Simulation summary

* Ti3AlC(001)/m-HfO2(001)/Ti3AlC(001) stack, Al atom (bonded to 1 O at 1.90 Å and 7 Ti at 2.73 to 3.10 Å; in the electrode's outer plane) in a stack: r2SCAN ΔSCF (remark: atoms' shifts narrowly missed their lab check; one small model of the interface; the stack's own moments are left out; the frozen core made Al's shifts 12% off in test molecules) ΔBE (Al 2p, vs. electrode-interior mean) 0.73 eV
* exchange reaction HfF4(g) + BH3(g) → HfHF3(g) + BH2F(g): collision-limit rate theory on ωB97M-V//ωB97X-D3(BJ) (remark: not checked against measurements; no saddle was found, and the real rate may be far lower) log10 of an upper bound on the fraction of collisions that lead to reaction at 100 °C in the high-pressure limit -7.6, log10 of an upper bound on the fraction of collisions that lead to reaction at 200 °C in the high-pressure limit -5.8, log10 of an upper bound on the fraction of collisions that lead to reaction at 300 °C in the high-pressure limit -4.6, log10 of an upper bound on the fraction of collisions that lead to reaction at 400 °C in the high-pressure limit -3.8